Calculated properties

lanthanum gold silicide (LaAuSi) [Pmmm] | DFT-PBEsol | minimum optical phonon frequency ω<sub>min</sub> at the Γ point (imaginary modes negative) 66.02 cm⁻¹ | λ 0.464 | electron mean free path (EMFP) at room temperature 7.178 nm
gold aluminum sulfide (AuAlS<sub>2</sub>) [C2/c], +1.5% biaxial strain in the (001) plane, other dimensions held | DFT-PBEsol | minimum optical phonon frequency ω<sub>min</sub> at the Γ point (imaginary modes negative) 55.36 cm⁻¹
Ag<sub>2</sub>PbGeCl<sub>6</sub> [R3] | DFT-PBEsol | minimum optical phonon frequency ω<sub>min</sub> at the Γ point (imaginary modes negative) 29.51 cm⁻¹ | mean clamped-ion dielectric constant 4.775 | directionally averaged long-wavelength refractive index 2.185 | refractive index difference n<sub>e</sub> − n<sub>o</sub> -0.045
palladium platinum tin sulfide (PdPtSn<sub>2</sub>S<sub>8</sub>) [P-1] | r2SCAN+D3(BJ) | minimum optical phonon frequency ω<sub>min</sub> at the Γ point (imaginary modes negative) 78.49 cm⁻¹
MgAg<sub>2</sub>GeTe<sub>4</sub> [I-42m] | DFT-HSE06 | minimum optical phonon frequency ω<sub>min</sub> at the Γ point (imaginary modes negative) 35.49 cm⁻¹
Cu<sub>2</sub>CdSnSSe<sub>3</sub> [Cm], +3% uniaxial strain along [010], other dimensions held | MACE-MPA-0 (machine-learned potential) | minimum optical phonon frequency ω<sub>min</sub> at the Γ point (imaginary modes negative) 53.42 cm⁻¹
Pt<sub>3</sub>Au<sub>2</sub> intermetallic [R-3m] | MACE-MPA-0 (machine-learned potential) | minimum optical phonon frequency ω<sub>min</sub> at the Γ point (imaginary modes negative) 32.83 cm⁻¹
MoIr3 [P63/mmc], +1.5% biaxial strain in the (0001) plane | DFT-r2SCAN | minimum optical phonon frequency ω<sub>min</sub> at the Γ point (imaginary modes negative) 93.44 cm⁻¹
Mo<sub>3</sub>Rh<sub>2</sub>Ni intermetallic [P-6m2] | DFT-HSE06 | minimum optical phonon frequency ω<sub>min</sub> at the Γ point (imaginary modes negative) 68.91 cm⁻¹
CsKBe2Br6 [Cm], -0.75% biaxial strain in the (100) plane | DFT-r2SCAN | minimum optical phonon frequency ω<sub>min</sub> at the Γ point (imaginary modes negative) 14.12 cm⁻¹ | mean clamped-ion dielectric constant 2.775 | directionally averaged long-wavelength refractive index 1.666
ordered Cd<sub>0.2</sub>Hg<sub>0.8</sub>S [Imm2] | PET-OMat-S (machine-learned potential) | minimum optical phonon frequency ω<sub>min</sub> at the Γ point (imaginary modes negative) 25.21 cm⁻¹ | average lattice thermal conductivity at room temperature 0.987 W m-1 K-1 | lattice thermal conductivity (κ<sub>xx</sub> + κ<sub>yy</sub> + κ<sub>zz</sub>)/3 at room temperature with one isotope per element 0.991 W m-1 K-1
Y2CoRu3P4 [C222], +1% biaxial strain in the (001) plane | PET-OMat-S (machine-learned potential) | minimum optical phonon frequency ω<sub>min</sub> at the Γ point (imaginary modes negative) 88.36 cm⁻¹